Computed values

adsorbate-free Ru (0001) facet, Cl atom (in Cl3OW; bonded to W) of reacted WOCl4 (split into Cl3OW (on Ru) and Cl (on Ru)), coverage 0.99 per nm² / RPBE ΔSCF on r2SCAN+rVV10 geometries (remark: not checked against measurements; other products may be lower) / core-level Cl 2p3/2 binding-energy shift (relative to Cl bonded to W in gaseous WOCl4, after adding the adsorbate-free surface's work function) -2.52 eV
adsorbate-free Cu (111) facet, Cl atom (in ClH2Si; bonded to Si) of the adsorbed product of the step SiH2Cl2 → SiH2Cl* + Cl*, coverage 1.14 per nm² / RPBE ΔSCF on r2SCAN+rVV10 geometries (remark: not checked against measurements; the product may have lower forms) / core-level Cl 2p3/2 binding-energy shift (relative to Cl bonded to Si in gaseous SiH2Cl2, after adding the adsorbate-free surface's work function) -2.89 eV
bare W(110), Cl atom (bonded to 3 W of the surface) of reacted AlMe2Cl (split into C2H6Al (on W) and Cl (on W)), coverage 0.88 per nm² / RPBE ΔSCF on r2SCAN+rVV10 geometries (remark: not checked against measurements; other products may be lower) / core-level Cl 2p3/2 binding-energy shift (relative to Cl bonded to Al in gaseous AlMe2Cl, after adding the adsorbate-free surface's work function) -0.91 eV
adsorbate-free Ir (111) facet, Cl atom (in Cl2In; bonded to In) of reacted InCl3 (split into Cl2In (on Ir) and Cl (on Ir)), coverage 0.98 per nm² / r2SCAN ΔSCF on r2SCAN+rVV10 geometries (remark: not checked against measurements; other products may be lower; a charge-transfer final state, so the main line may lie higher) / core-level Cl 2p3/2 binding-energy shift (relative to Cl bonded to In in gaseous InCl3, after adding the adsorbate-free surface's work function) -2.50 eV / final-state (screening) part of the Cl 2p3/2 shift (relative to Cl bonded to In in gaseous InCl3, after adding the adsorbate-free surface's work function) -2.01 eV
clean RuAl(110) surface, Cl atom (in Cl2MoO2; bonded to Mo) of reacted MoO2Cl2 (split into Cl2MoO (on Al and Ru) and O (on Al and Ru)), coverage 1.00 per nm² / r2SCAN ΔSCF on r2SCAN+rVV10 geometries (remark: not checked against measurements; other products may be lower) / core-level Cl 2p3/2 binding-energy shift (relative to Cl bonded to Mo in gaseous MoO2Cl2, after adding the adsorbate-free surface's work function) -3.64 eV / initial-state part of the Cl 2p3/2 shift (relative to Cl bonded to Mo in gaseous MoO2Cl2, after adding the adsorbate-free surface's work function) -1.28 eV / final-state (screening) part of the Cl 2p3/2 shift (relative to Cl bonded to Mo in gaseous MoO2Cl2, after adding the adsorbate-free surface's work function) -2.36 eV
adsorbate-free Mo (110) facet, Cl atom (in Cl4W; bonded to W, and to Mo of the surface; one of 2 alike) of the adsorbed product of the step WCl5 → WCl4* + Cl*, coverage 0.89 per nm² / r2SCAN ΔSCF on r2SCAN+rVV10 geometries (remark: not checked against measurements; the product may have lower forms) / core-level Cl 2p3/2 binding-energy shift (relative to Cl bonded to H in gaseous HCl, after adding the adsorbate-free surface's work function) -3.72 eV / initial-state part of the Cl 2p3/2 shift (relative to Cl bonded to H in gaseous HCl, after adding the adsorbate-free surface's work function) 0.42 eV / final-state (screening) part of the Cl 2p3/2 shift (relative to Cl bonded to H in gaseous HCl, after adding the adsorbate-free surface's work function) -4.14 eV
amorphous Si2N2O with 1.7 NH2, 3.4 OH and 3.4 NH per nm², Cl atom (no bond to the surface; accepting 2 H bonds from N, accepting an H bond from O) of reacted HCl (split into Cl (with no bond to the surface) and H (on N)), coverage 0.85 per nm² / r2SCAN ΔSCF on r2SCAN+rVV10 geometries (remark: not checked against measurements; one small patch, and a learned potential made the glass; the surface is metastable, as it has a lower form; other products may be lower) / core-level Cl 2p3/2 binding-energy shift (relative to Cl bonded to H in gaseous HCl) -5.41 eV / initial-state part of the Cl 2p3/2 shift (relative to Cl bonded to H in gaseous HCl) -3.02 eV / final-state (screening) part of the Cl 2p3/2 shift (relative to Cl bonded to H in gaseous HCl) -2.39 eV
clean (100) facet of the cubic polymorph of TaN (distorted structure), Cl atom (in Cl2HSi; bonded to Si, and to Ta of the surface; one of 2 alike) of reacted SiHCl3 (split into Cl2HSi (on Ta) and Cl (on Ta)), coverage 0.65 per nm² / r2SCAN ΔSCF on r2SCAN+rVV10 geometries (remark: not checked against measurements; the thin slab distorts; the surface is metastable, as it has a lower form; the slab is probably too thin, so it may be 0.4 eV off; other products may be lower) / core-level Cl 2p3/2 binding-energy shift (relative to Cl bonded to Si in gaseous SiHCl3, after adding the adsorbate-free surface's work function) -2.98 eV / initial-state part of the Cl 2p3/2 shift (relative to Cl bonded to Si in gaseous SiHCl3, after adding the adsorbate-free surface's work function) -0.35 eV / final-state (screening) part of the Cl 2p3/2 shift (relative to Cl bonded to Si in gaseous SiHCl3, after adding the adsorbate-free surface's work function) -2.63 eV
OH-terminated amorphous SiO₂ (4.1 OH nm⁻²), Cl atom (in C3H7ClSi; bonded to Si; accepting an H bond from O) of the adsorbed product of the step O-H* + O-Si(nPr)Cl2* → (O)2Si(nPr)Cl* + HCl (earlier: Si(nPr)Cl3 binds at O-H and loses Cl as HCl), coverage 0.69 per nm² / r2SCAN ΔSCF on r2SCAN+rVV10 geometries (remark: not checked against measurements; one small patch, and a learned potential made the glass; the surface is metastable, as it has a lower form; the product may have lower forms) / core-level Cl 2p3/2 binding-energy shift (relative to Cl bonded to Si in gaseous Si(nPr)Cl3) -0.15 eV / initial-state part of the Cl 2p3/2 shift (relative to Cl bonded to Si in gaseous Si(nPr)Cl3) 0.39 eV / final-state (screening) part of the Cl 2p3/2 shift (relative to Cl bonded to Si in gaseous Si(nPr)Cl3) -0.54 eV
OH-terminated amorphous InGaZnO₄ (6.9 OH nm⁻²), Cl atom (in Cl4HOSi2; bonded to Si; one of 4 alike) of the adsorbed product of the step O-Si(SiCl3)Cl2* + H2O → O-Si(SiCl3)Cl(OH)* + HCl (earlier: Si2Cl6 binds at O-H and loses Cl as HCl; SiCl3 = trichlorosilyl), coverage 0.86 per nm² / PBEsol ΔSCF on r2SCAN+rVV10 geometries (remark: not checked against measurements; one small patch, and a learned potential made the glass; the surface is metastable, as it has a lower form; the product may have lower forms) / core-level Cl 2p3/2 binding-energy shift (relative to Cl bonded to Si in gaseous Si2Cl6) -1.39 eV
clean α-Al₂O₃(0001), Cl atom (bonded to Al of the surface) of reacted SnCl4 (split into Cl3Sn (on Al and O) and Cl (on Al)), coverage 0.73 per nm² / r2SCAN ΔSCF on r2SCAN+rVV10 geometries (remark: not checked against measurements; other products may be lower) / core-level Cl 2p3/2 binding-energy shift (relative to Cl bonded to Sn in gaseous SnCl4) -3.29 eV / initial-state part of the Cl 2p3/2 shift (relative to Cl bonded to Sn in gaseous SnCl4) -2.97 eV / final-state (screening) part of the Cl 2p3/2 shift (relative to Cl bonded to Sn in gaseous SnCl4) -0.32 eV
bare Si(100), with buckled dimers (p(2×2)), Cl atom (bonded to Si of the surface) of the adsorbed product of the step MoO2Cl2 → MoO2Cl* + Cl*, coverage 0.85 per nm² / r2SCAN ΔSCF on r2SCAN+rVV10 geometries (remark: not checked against measurements; the product may have lower forms; less sure, as electrons probably drifted into a level that the hole pulls down) / core-level Cl 2p3/2 binding-energy shift (relative to Cl bonded to Mo in gaseous MoO2Cl2) -2.55 eV / final-state (screening) part of the Cl 2p3/2 shift (relative to Cl bonded to Mo in gaseous MoO2Cl2) -1.74 eV